First-principles data

[r2SCAN+rVV10] substrate-free HfO2 film 6 cation layers thick, cut parallel to the (001) plane of the monoclinic P21/c crystal, 2×1 cell, bare faces, 1 niobium in place of hafnium and 1 nitrogen in place of oxygen per 53 Å² cell, dopants in the middle layers (remark: not checked against measurements): solution energy (taking up monoclinic NbON and giving off monoclinic HfO2) = 0.564 eV per Nb, magnitude of the change on doping in the vacuum-level step = 0.14 eV